First-principles data

Al1 Ga1 Sb2 in P-4m2, tetragonal was studied in Meep, on r2SCAN with the gap of HSE06, where its wire-grid polarisation extinction ratio for 365 nm light equals 32.3 dB and its wire-grid transmission for the passed polarisation at 365 nm equals 59 %. Within r2SCAN meta-GGA, Al4 As2 Ca1 Ni1 in R-3m, rhombohedral is found to have an E_form of -0.7 eV atom⁻¹. Within r2SCAN meta-GGA, PbHfO3 in I4/m is found to have an E_form of -2.7 eV atom⁻¹. Ca2 In2 Rb1 Te8 Y3 in C2/m, monoclinic was studied in r2SCAN meta-GGA, where its total magnetic moment per atom equals 0.0 μB per atom. Ni1 O3 Pd1 in C2/m, monoclinic was studied in r2SCAN+U, where its B0 equals 119 GPa. The (112) surface of PbBrF in Pnma was studied in r2SCAN meta-GGA, where its surface energy σ equals 0.3 J m-2. O4 Pt2 Zr1 in I41/a, tetragonal was studied in r2SCAN meta-GGA, where its atomic volume equals 11 Å^3/atom. Ag2 Li1 Sb1 in Fm-3m, cubic was studied in r2SCAN meta-GGA, where its E_form equals -0.2 eV atom⁻¹. Al2 As4 Ca3 in C2/c, monoclinic was studied in AMSET without the carriers' screening of phonons (r2SCAN's bands fitted to HSE06's, with spin-orbit coupling), where its p-type carrier mobility at 900 K computed with AMSET equals 15 cm²/(V s), its maximum p-type power factor at 900 K from AMSET equals 4.2 μW/(cm K²), its AMSET thermopower at 900 K for 10¹⁹ cm⁻³ hole doping equals 322 uV/K, its dimensionless figure of merit at 900 K, optimized over hole concentration, for an assumed phonon thermal conductivity equals 0.31, its second-best-axis μp at 900 K computed with AMSET equals 10 cm²/(V s) and its polar optical phonon scattering rate of holes in the pure crystal at 900 K equals 251.2 per ps. Ge1 Hf1 Te6 Y2 in C2/m, monoclinic was studied in r2SCAN+rVV10, where its calculated density equals 6.12 g/cm3, its energy above the lowest-energy combination of other phases equals 69 meV atom⁻¹ and its cohesive energy of the solid equals 4.51 eV atom⁻¹. Ba2 Ga1 La1 Se2 Te3 in Ima2, orthorhombic was studied in r2SCAN meta-GGA, where its B0 equals 35 GPa. Within r2SCANh, Al1 Cu1 La2 O6 in R-3, rhombohedral is found to have a total magnetic moment per atom of 0.0 μB per atom.